Task: estimate the DFT-HSE06 result for Pt substituting for Au (12-fold site) in Au6Ag in P4/mmm (1 in 24).
Answer: density of states within about 0.4 eV of the Fermi level 0.226 states/eV per atom

Task: estimate the r2SCAN+SOC result for Y5ScAsS5 in P1.
Answer: density of states within about 0.4 eV of the Fermi level 0.422 states/eV per atom and energy of mixing from Sc6AsS5 and Y6AsS5 in the C2/m structure 11.83 meV/atom

Task: estimate the DFT-PBEsol result for the Pd_Ni defect in Ir2NiCu2Al3 in Cmm2 (1 in every 4 substituted).
Answer: density of states within about 0.4 eV of the Fermi level 0.487 states/eV per atom

Q: What does MACE-MPA-0 (machine-learned potential) give for the neutral Va_N defect (site 2 of 4) in ordered In0.5Ga0.5N in Cc (32-atom supercell, elemental reference states)?
A: The defect formation energy is 2.52 eV.

Q: What does DFT-r2SCAN give for the Cd_Ti defect in cubic TiAl3 (1 in every 8 substituted)?
A: The substitution energy is 2.95 eV.

Q: What does rVV10 give for Se substituting for S (site 3 of 4) in TaNb2WS8 in P-6m2 (1 in 32)?
A: The density of states within about 0.4 eV of the Fermi level is 0.537 states/eV per atom.

Task: estimate the BEEF-vdW result for the Ca_V defect in α-Zn3V2O8 (1 in every 4 substituted) (remark: doubtful: it includes the strain energy of another functional's geometry).
Answer: substitution energy 5.66 eV

Task: estimate the DFT-r2SCAN result for the W(311) surface in Pm-3n (film thickness 5.9 Å).
Answer: surface energy 3.83 J/m²
Experimentally, W (Im-3m) has a mean surface energy of 2.8 J/m² (crystal-vapor).

Task: estimate the MACE-MPA-0 (machine-learned potential) result for the neutral As_i defect in AuAsTe in Pnma (24-atom supercell, elemental reference states).
Answer: defect formation energy 1.03 eV

Task: estimate the PET-OMat-S (machine-learned potential) result for the neutral Va_Hg defect (site 3 of 7) in ordered Cd0.125Hg0.875S0.5Se0.5 in Pm (32-atom supercell, elemental reference states).
Answer: defect formation energy 1.96 eV

Q: What does OFR2 give for the Sn_Mg defect in MgAg4Al2 in R-3m (1 in every 4 substituted) (remark: doubtful: it includes the strain energy of another functional's geometry)?
A: The substitution energy is 1.39 eV.

Task: estimate the mBEEF result for the (010) surface of ThZrTiO6 in Cm (7.8 Å film).
Answer: electron affinity 2.83 eV

Q: What does DFT-r2SCAN give for the Mo_Sc defect in ScZrS in P4/nmm (1 in every 8 substituted)?
A: The lattice constant a is 3.602 Å and the change in volume per atom is -1.776 %.

Task: estimate the PBEsol+DMFT result for the As_S defect in Ti2N2S in P6_3/mmc (1 in every 6 substituted).
Answer: largest lasting moment of a d shell in the paramagnet 0.036 μB and largest instantaneous moment of a d shell 1.357 μB

Q: What does DFT-r2SCAN give for the Ti8Si(100) surface in I4/mmm (film thickness 12.9 Å)?
A: The work function is 3.65 eV.

Task: estimate the PET-OMAD-S (machine-learned potential) result for the Nb_Ti defect in TiIrZn2 in F-43m (1 in every 8 substituted).
Answer: substitution energy 0.61 eV